First-principles data

Crystal, Space group, Case, Method, Computed E_gap [eV]
BaIn2Ga, Amm2, "(010) surface, 7.6 Å film", HSE06, 0.00
Co3Ni, Pmmn, "(100) face, t_film = 4.0 Å", HSE12s, 0.00